{"compound": "tetragonal rubidium gold iodide Rb5AuI4", "space_group": "I4/mmm", "method": "PBEsol", "remark": "without LO-TO splitting", "highest phonon wavenumber at q = 0 (without LO–TO splitting) [cm-1]": 90}